Computed values

[one-shot HSE06 on r2SCAN+rVV10 orbitals and geometries] free-standing GaN(110) film, zinc blende (F-43m), 10 cation layers, 4.5 × 4.5 × 4.5 Å cell setting, 2×2 lateral supercell, uptake of 3 HF per 57 Å² of each surface (remark: not checked against measurements; sensitive to the arrangement of H; the k-mesh can miss a band edge): ionization energy averaged over both surfaces = 7.74 eV, electron affinity referenced to the mean vacuum level of the two surfaces = 4.83 eV, calculated E_gap (counting any surface states) = 2.9 eV
[r2SCAN+rVV10//rev-vdW-DF2] MoI4* + Zn* → MoI3* + ZnI* on Mo(110) (14.3 Zn/nm² precoverage), slab area 1.12 × 10⁻¹⁴ cm² per cell (remark: the same calculation in rev-vdW-DF2 missed its lab check on clean surfaces' barriers; the path's real top is probably higher; only an estimate, as no saddle converged): transition-state energy relative to the separately adsorbed reactants = 0.19 eV